Compound  Space group  System  Functional  Change in relaxation volume upon pair formation [Å³]  max. displacement of a matrix atom [Å]  net Bader charge of aluminum [e]  Minimum Al-Cu distance [Å]  Distance of the aluminum atom from its nominal lattice position [Å]  net Bader charge of manganese [e]
Cu (copper)  No. 225  Al_Cu–Mn_Cu defect pair, 108-site supercell, 2.65 Å apart, on lattice sites 2.53 Å apart, sharing 4 host neighbours  r2SCAN  0.0  0.05  1.67  2.49  0.07  0.62